Simulation summary

When one oxygen atom introduced into the amorphous Ta50N32O18 structure (mean over cells) is calculated with r2SCAN on a learned potential's geometries (remark: a learned potential made the glass; too high, as those sites weren't relaxed in DFT), the median energy of its other sites above the most stable is 2.23 eV.
We ran r2SCAN on a learned potential's geometries on one hydrogen atom introduced into the amorphous Mo2C structure (mean over cells) (remark: a learned potential made the glass; too high, as those sites weren't relaxed in DFT) and found that its median energy of its other sites above the most stable is 0.70 eV.